Simulation summary

According to hybrid DFT (HSE06), interstitial H near the HfO$_2$/Ge(001) interface (0.2 Å into the Ge from interface 1, the upper (001) face of Ge against HfO2, bonded to 1 O at charge +1, bonded to 1 O at charge -1) (remark: one site in one model; one charge is only metastable; includes a wider rearrangement of the stack; its rebonding leaves an atom further out short of a bond; this method missed its lab check; includes rebonding) has a vertical (Franck–Condon) transition level from charge state 0 to +1, above E$_V$ of Ge of -0.41 eV, a reorganization energy in the final charge state, q = 0 → +1 of 3.54 eV and a mass-weighted structural difference between the equilibrium geometries in charge states +1 and 0 of 22.3 amu^½ Å.
According to rev-vdW-DF2, the reaction Ni(CO)4* → Ni(CO)3* + CO* on Al/Ni-terminated NiAl(110) precovered with 2.1 CH3CH(CH2)CH3 per nm² (0.94 nm² cell) (remark: this method missed its lab check on clean surfaces' barriers; an adsorbed state may be short-lived; no saddle, as the path falls straight to the products; the top lies below the separated reactants or products) has an activation energy along the proposed path, from the adsorbed reactant of -0.04 eV.
According to hybrid DFT (HSE06), Si on Y's site next to a vacancy of O in cubic Y2O3 (Ia-3) (charge +2, spin 1/2, on the Y site with 6 O at a mean 2.28 Å, about C1 symmetry, nucleus: O with 1 Si at 1.68 Å and 3 Y at 2.51 to 2.80 Å, 4.21 Å from the atom with the most spin) has a principal component of A(¹⁷O) with the smallest absolute value of -9.74 MHz, a ¹⁷O principal hyperfine coupling constant (middle by magnitude) of -9.81 MHz, a ¹⁷O principal hyperfine coupling constant (largest in magnitude) of -14.9 MHz and a core spin-polarisation contribution to A$_{iso}$(¹⁷O) of 1.03 MHz.
According to r2SCAN on HSE06 geometries, Mn replacing Ga adjacent to Ca replacing Ga (MnGa–CaGa) in gallium mononitride (charge -1, spin 2, about Cs symmetry, nucleus: Ga with 4 N at 1.94 to 1.95 Å, 3.12 Å from the atom with the most spin, mean of 2 alike) has a net spin within the atom's Voronoi cell of 0.004 electrons.
According to r2SCAN + transition-state theory with a kT/h prefactor, a normal Si–N bond at the polar-face nitrided SiO$_2$/4H-SiC interfaces (1.6 Å into the amorphous SiO2 from interface 1, the Si face, (0001), of 4H-SiC against nitrided SiO2, total charge 0, reaction: Si-N + HF → Si-F + H-N) (remark: one path at one site in one model; may include a change elsewhere in the stack; not checked against measurements) has a log10 of the ZPE-corrected forward rate constant in s⁻¹ at 125 °C of -0.9, a log10 of the ZPE-corrected forward rate constant in s⁻¹ at 400 °C of 5.0, a log10 of the backward rate constant in s⁻¹, including ZPE correction, at 125 °C of -1.9 and a log10 of the backward rate constant in s⁻¹, including ZPE correction, at 400 °C of 4.4.
According to r2SCAN+rVV10 on r2SCAN geometries, an added Ir atom in a-Ta$_3$N$_5$ (charge +3, Fermi level at mid-gap, mean over cells' lowest sites) (remark: not checked against measurements; a learned potential made the glass) has an insertion energy relative to bulk Ir of -0.07 eV and an insertion energy relative to an isolated Ir atom of -7.65 eV.
According to RPBE, diffusion of the interstitial Cu along the Σ5 (210)[001] symmetric tilt grain boundary in rock-salt ZrN (remark: not checked against measurements) has a migration barrier E$_m$, [001] direction of 0.77 eV, a migration barrier E$_m$, [1$\bar{2}$0] direction of 4.46 eV, a migration barrier along the easiest direction, referenced to bulk of 0.06 eV and a migration barrier in the easiest direction minus the bulk's, plus the segregation energy of -7.05 eV.
According to r2SCAN ΔSCF, Si replacing Al adjacent to O replacing As (SiAl–OAs) in aluminium arsenide (charge 0, atom: O with 3 Al at 1.89 Å, part of the defect) (remark: such values missed their lab check; one k-point can split like atoms by about 0.3 eV) has an O 1s core-level shift with respect to O_As in the +1 charge state of -0.69 eV, an O 1s initial-state CLS vs. O_As (q = +1) of -0.73 eV and a final-state component of the O 1s CLS (vs. O_As with q = +1) of 0.04 eV.
At the PBEsol on HSE06 geometries level, C on Si's site next to Mg on Si's site in 4H-SiC (P63mc) (4H polytype, charge -1, spin 1/2, on the quasi-cubic site of Si and the quasi-cubic site of Si, about C1 symmetry, nucleus: C with 1 C at 1.67 Å and 3 Si at 1.92 to 1.94 Å, 2.5 Å from the atom with the most spin) shows an isotropic HFCC for ¹³C of 30.7 MHz, a ¹³C anisotropic hyperfine parameter b (A∥ = a + 2b) of 8.05 MHz and a net spin within the atom's Voronoi cell of 0.072 electrons.
According to ωB97M-V//ωB97X-D3(BJ), the gas-phase dissociation MoCl3(NCMe)⁻ (rearranged) → MoCl3⁻ + MeCN (NCMe: acetonitrile) (remark: not checked against measurements; the ion may have a lower form) has a ΔE$_{diss}$(0 K) of 0.75 eV.
According to r2SCAN+rVV10, the reaction AsH2C(CH3)3(g) + CH3* → AsHC(CH3)3* + CH4(g) (exchange with a surface group; the molecule's H atom bonds to the surface group's C atom, and the rest of the molecule stays on the surface) at a surface Ga atom on otherwise adsorbate-free GaP(001)-2×4 with cation–anion mixed dimers (a neighbouring P bears H, 2.36 nm² cell) has a μ$_z$(TS) − μ$_z$(initial surface) per cell with z pointing out of the surface of 0.46 e Å and a change in outward dipole moment per cell from the pre-reaction to the post-reaction surface (any gaseous product removed) of 0.06 e Å.
According to HSE06 on r2SCAN geometries, an O atom (bonded to 4 Zn; 2.97 Å from the defect) at an O vacancy holding two H (charge +2; as one H on metal and a hydroxyl; the missing O was bonded to 1 In, 1 Ga and 2 Zn; nearest metals Zn at 2.0 Å, Zn at 2.0 Å, In at 2.2 Å, Ga at 2.4 Å and Zn at 3.4 Å) in amorphous InGaZnO_x (In/Ga/Zn molar ratio 1/1/2) (remark: such values missed their lab check; a learned potential made the glass) has a ¹⁷O C_Q of -0.87 MHz.